{"compound": "GeIn2Te4", "system": "2D sheet, in-plane ε_xx = ε_yy = -0.75%", "method": "DFT-PBEsol", "density of states within about 0.2 eV of the Fermi level [states/eV per atom]": 0.238, "energy relative to the unstrained cell [meV/atom]": 0.819, "mean in-plane stress, positive in tension [N/m]": -0.853}
{"compound": "Te2Ti", "system": "2D sheet", "method": "DFT-PBEsol", "density of states within about 0.2 eV of the Fermi level [states/eV per atom]": 0.497, "mean in-plane Young's modulus of the sheet [N/m]": 42.03}
{"compound": "Li2Ag4ZnPb", "space_group": "R-3m", "method": "RPBE+D3+SOC", "density of states within about 0.2 eV of the Fermi level [states/eV per atom]": 0.276}
{"compound": "InAlAs2", "space_group": "P-6m2", "method": "PBE+D3(BJ)", "density of states within about 0.2 eV of the Fermi level [states/eV per atom]": 0.473, "mean Fermi velocity [10⁵ m/s]": 4.575}